Simulation summary

Compound, Space group, Case, Functional, Result
Hf6MoWCo4, "I4/mmm, no. 139", lattice fixed to that of Al6MoWCo4, GGA-PBEsol, min. optical phonon freq. at Γ (imag. as negative) 70.15 cm-1
Ta2TiSi3C6, "P3m1, no. 156", -, r2SCAN+SOC, cell volume per atom 12 Å³/atom